Simulation summary

Ni₂Ti₃Si₃ (No. 63) / r²SCAN / average vacancy-set energy 1.89 eV
Sn₂Zn₇Na₂As₈ (No. 137) / r2SCAN+rVV10 / compression modulus 59 GPa
YNa₁₀Sb₉Te₂₀ (No. 15) / r2SCAN+rVV10 / theoretical bandgap 1.2 eV
V₆Mg₅Ca₄O₂₄ (No. 98) / HSE / V/N 12 Å3/atom
(0 1 2) V₂CuAg₅O₈ surface (No. 1) / r²SCAN / γ_surf 0.5 J m-2
GeSi7 (R-3m) / HSE / theoretical bandgap 0.8 eV
Ti₃N₂F₂ (No. 166) / r²SCAN (remark: the magnetic order is undecided) / maximum local moment m_max 0.46 μB / μ_0M_s 0.19 T / magnitude of the spin polarization at the Fermi level 52 % / min(E_non-FM) − E_FM 0.0 meV per magnetic atom
(0001) Ta₆Hf₂KC₄Se₈ surface (No. 164), slab: large / the study of adsorption in BEEF-vdW (on RPBE's structures) / BEEF-vdW ensemble uncertainty in the O adsorption energy 0.12 eV
ZrHfSr₂O₆ (No. 14), neutral O monovacancy (V_{O}), O-rich regime / HSE / defect formation enthalpy ΔH_f 6.8 eV
SrLaPTe (Pmmn) / HSE06+D3 / theoretical bandgap 1.0 eV
MgCs₂S₂ (No. 72) / HSE / theoretical E_g^dir 4.13 eV
Be₃CdSe₄ (No. 4) / r2SCAN+rVV10 / enthalpy of formation -0.9 eV atom⁻¹
AlGaZn₄As₂Se₄ (No. 5) / r²SCAN / V/N 23 Å3/atom
AgCs₂Cl₃ (No. 62) / r2SCAN+rVV10, without spin-orbit coupling, averaged at 300 K, over all directions / mean hole effective mass m_h* 6.23 m₀
(0 1 0) Ta₂TlNaO₇ surface (No. 74) / r2SCAN+rVV10 (remark: a learned potential puts a cut that couldn't be used 0.23 J/m² lower) / ionization energy (IE) calculated with a semilocal XC functional 7.13 eV / depth of the conduction band minimum below the vacuum level in semilocal DFT 5.59 eV
Cd₃MgTe₄ (No. 121) / r²SCAN / calculated density 5.19 g/cm³ / energy above the lowest-energy combination of other phases 2 meV atom⁻¹ / cohesive energy per atom 2.44 eV atom⁻¹
Mn₈Mg₄Ba₅K₂As₁₂ (No. 139) / HSE / theoretical bandgap 1.0 eV
Al₂Ca₄Si₂O₁₁ (No. 5) / TASK / theoretical TASK band gap indirectness (E_dir − E_g) 0.01 eV
Mn₄CrSi₂ (No. 129) / r²SCAN / V/N 13 Å3/atom
AuPd₃ (No. 194) / r²SCAN (remark: the magnetic order is undecided) / maximum local moment m_max 0.24 μB / μ_0M_s 0.13 T / magnitude of the spin polarization at the Fermi level 41 % / min(E_non-FM) − E_FM 2 meV per magnetic atom
Ga₂Zn₅Mg₆Sb₂O₁₈F₂ (No. 82) / r²SCAN / enthalpy of formation -2.3 eV atom⁻¹
(CH4)(S8) (P4/n) / r2SCAN+rVV10 / enthalpy of formation -0.1 eV atom⁻¹
InSc₂Te₄ (No. 63) / r2SCAN+rVV10 / V/N 29 Å3/atom
PtGe2O6 (P21/c), interstitial Cu / the study of a defect (r2SCAN, against HSE06's band edges) / energy of formation of the defect with the Fermi energy at the gap centre, in the growth limit that favours it 4.47 eV / interstitial incorporation energy of copper from its elemental phase, with the Fermi level at the centre of the band gap 3.61 eV
Ti₂Cs₂O₅ (No. 12) / r2SCAN+U+rVV10 / V/N 18 Å3/atom
Al₅Cu₂Li₃S₁₀ (No. 33) / r²SCAN / V/N 19 Å3/atom
CuYOTe (No. 129) / r²SCAN / net magnetization 0.0 μB per atom
Ti3Au4C2 (P63/mmc) / r²SCAN / calculated density 11.97 g/cm³ / cohesive energy per atom 5.33 eV atom⁻¹ / D(E_F) 0.33 per eV per atom
(1 1 0) Ni₃Hf₂Si₄ surface (No. 64), spin polarisation off / r²SCAN / γ_surf 2.0 J m-2
B2 CdAu (No. 221) / r²SCAN / modulus of elasticity in shear 15 GPa / modulus of elasticity 42 GPa
NaGdGe30Te24Se8 (Cm) / r2SCAN+rVV10 / V/N 27 Å3/atom
K₃Ba₇₀B₂₄O₇₂P₂₃ (No. 164), spin polarisation off / r²SCAN / calculated density 4.53 g/cm³ / cohesive energy per atom 5.46 eV atom⁻¹